Crystal & Method & Average volume per atom [Å³ per atom] \\
\hline
AuBe5-type Cu$_{5}$Lu & r2SCAN & 14 \\